Computed values

lone Mo adatom on the Ir-alloyed Ta(110) surface, with Ir in 25% of top-layer sites; RPBE (remark: the same calculation in r2SCAN+rVV10 missed its lab check on metal adatoms; the added element's arrangement is assumed); adsorption energy from the free atom (negative if bound) -4.685 eV
N monomer on W(110); GGA-PBEsol (remark: not checked against measurements); adsorption energy from the free atom (negative if bound) -7.491 eV
single Mo adatom on a monolayer of Mo adopting the in-plane lattice of Ru(0001); RPBE (remark: the same calculation in r2SCAN+rVV10 missed its lab check on metal adatoms; the added element's arrangement is assumed); adsorption energy from the free atom (negative if bound) -4.789 eV
a single Mo adatom on Cu(111) with Zn in a quarter of its top layer; RPBE (remark: the same calculation in r2SCAN+rVV10 missed its lab check on metal adatoms; the added element's arrangement is assumed); adsorption energy from the free atom (negative if bound) -2.020 eV
single Zn adatom on 1L-MoS2; HSE06+D3(BJ)//r²SCAN+rVV10 (remark: the same calculation in r2SCAN+rVV10 missed its lab check on metal adatoms); adsorption energy from the free atom (negative if bound) -0.418 eV
single Pt adatom on clean AlN(10-10); r²SCAN+rVV10 (remark: this method missed its lab check on metal adatoms); adsorption energy from the free atom (negative if bound) -4.234 eV
lone ruthenium adatom on a pseudomorphic Cu monolayer film on Rh(111); r²SCAN+rVV10 (remark: this method missed its lab check on metal adatoms; the adatom is metastable, as it's lower once it enters or rearranges the surface; it's partly embedded in the top layer; functionals disagree on its spin; the slab's magnetism may be an artefact; the added element's arrangement is assumed); adsorption energy from the free atom (negative if bound) -3.961 eV
single Ir adatom on clean tetragonal W2N(001) (β-Mo2N structure); RPBE (remark: the same calculation in r2SCAN+rVV10 missed its lab check on metal adatoms; the adatom is metastable, as it's lower once it enters or rearranges the surface; the surface is metastable, as it has a lower form); adsorption energy from the free atom (negative if bound) -6.211 eV
a single Ti adatom on Ti(0001); GGA-PBEsol (remark: the same calculation in r2SCAN+rVV10 missed its lab check on metal adatoms; the program warned about an electronic state); adsorption energy from the free atom (negative if bound) -5.085 eV
Nb adatom on bare TiN(111), Ti-terminated; rev-vdW-DF2 (remark: the same calculation in r2SCAN+rVV10 missed its lab check on metal adatoms; the program warned about an electronic state); adsorption energy from the free atom (negative if bound) -5.751 eV
one Ag adatom on a bare (010)-oriented NiSi surface (Pnma cell with its shortest axis along b); r²SCAN+rVV10 (remark: this method missed its lab check on metal adatoms; the thin slab distorts; the surface is metastable, as it has a lower form); adsorption energy from the free atom (negative if bound) -3.114 eV
single N atom adsorbed on the pristine β-Mo2N(001) surface; rev-vdW-DF2 (remark: not checked against measurements); adsorption energy from the free atom (negative if bound) -6.310 eV
isolated Ir adatom on Ir(111) with in-surface Sn at a concentration of 1/4 ML; RPBE (remark: the same calculation in r2SCAN+rVV10 missed its lab check on metal adatoms; the added element's arrangement is assumed); adsorption energy from the free atom (negative if bound) -4.372 eV
a single Co adatom on Co(0001) with Ni in a quarter of its top layer; r²SCAN+rVV10 (remark: this method missed its lab check on metal adatoms; the added element's arrangement is assumed); adsorption energy from the free atom (negative if bound) -3.798 eV
a single Bi adatom on bare θ-TaN(0001), ending in Ta; RPBE (remark: the same calculation in r2SCAN+rVV10 missed its lab check on metal adatoms); adsorption energy from the free atom (negative if bound) -4.058 eV
single Cu adatom on bare CoSi2(111), ending in a Si-Co-Si trilayer; r²SCAN+rVV10 (remark: this method missed its lab check on metal adatoms); adsorption energy from the free atom (negative if bound) -4.781 eV
isolated Mo adatom on Mo(110) with in-surface Ru at a concentration of 1/4 ML; GGA-PBEsol (remark: the same calculation in r2SCAN+rVV10 missed its lab check on metal adatoms; the added element's arrangement is assumed); adsorption energy from the free atom (negative if bound) -6.097 eV
Mo monomer on Ag(110); r²SCAN+rVV10 (remark: this method missed its lab check on metal adatoms; the adatom is metastable, as it's lower once it enters or rearranges the surface); adsorption energy from the free atom (negative if bound) -2.481 eV
single Ru adatom on clean ZrN(100); rev-vdW-DF2 (remark: the same calculation in r2SCAN+rVV10 missed its lab check on metal adatoms; the program warned about an electronic state); adsorption energy from the free atom (negative if bound) -4.991 eV
single Rh adatom on H-terminated Si(111) (one H per surface Si atom); HSE06+D3(BJ)//r²SCAN+rVV10 (remark: the same calculation in r2SCAN+rVV10 missed its lab check on metal adatoms; it lies within the top layers, so is no ordinary adatom; may depend on the cell and k-mesh); adsorption energy from the free atom (negative if bound) -4.052 eV
single Co adatom on 1L-WS2; GGA-PBEsol (remark: the same calculation in r2SCAN+rVV10 missed its lab check on metal adatoms); adsorption energy from the free atom (negative if bound) -3.166 eV